Calculations on Zn2SeTe (R3m) with Stillinger-Weber (force field) yield a V/N of 25.6 A^3/atom.
Calculations on the zirconium ruthenium nickel silicide ZrRuNiSi2 (F222, #22) with MACE-MPA-0 (machine-learned potential) yield a V/N of 14.7 A^3/atom.
Calculations on HfTiO4 (I-4m2) with PBEsol yield a V/N of 12.5 A^3/atom.
With PBEsol, we obtain for Al2In2P3As (Amm2) a V/N of 23.4 A^3/atom.